DFT results

[r2SCAN+rVV10] CaTiO3 (perovskite, 8 f.u. cell, 1 Sr in place of Ca, 1 Zr in place of Ti), a single unstressed quasi-random cell (remark: not checked against measurements; the perovskite cell's tilts and polarity may come from its cation order): ΔEf w.r.t. 0.875 CaTiO3 + 0.125 SrZrO3 (both perovskite) = 64.7 meV per formula unit